DFT results

Compound  Functional  Shortest interfacial C–Al bond, adsorbate C to surface Al [Å]  max. C-H bond length (adsorbate) [Å]  Longest intra-adsorbate C-C bond length [Å]
CH₃CHCH adspecies on the Al termination of CuAl₂(001) (theta phase)  rev-vdW-DF2  2.00  1.11  1.54